DFT results

## freestanding Hf0.5Zr0.5O2 membrane with (111) faces and 3 cation layers, derived from the polar oIII polymorph (Pca2_1), polar axis c, Hf and Zr in alternate planes, in-plane lattice relaxed, with areas as cut, bare
PBEsol on r2SCAN+rVV10 geometries results
remark: not checked against measurements
E(parent bulk) − E(monoclinic P21/c bulk): 55.2 meV per cation
vacuum level difference between the polar faces (positive minus negative): -1.10 eV

## freestanding ZrO2 membrane with (011) faces and 8 cation layers, derived from the polar oIII polymorph (Pca2_1), polar along c, each face carrying 3 H2O per 38 Å² surface cell
r2SCAN on r2SCAN+rVV10 geometries results
remark: not checked against measurements
E(parent bulk) − E(monoclinic P21/c bulk): 50.0 meV per cation

## free-standing (100) slab of tetragonal (P42/nmc) HfO2 with 8 cation layers, clean slab, indexed to a 3.6 × 3.6 × 5.2 Å bulk cell
r2SCAN on r2SCAN+rVV10 geometries results
remark: not checked against measurements
E(parent bulk) − E(monoclinic P21/c bulk): 147.5 meV per cation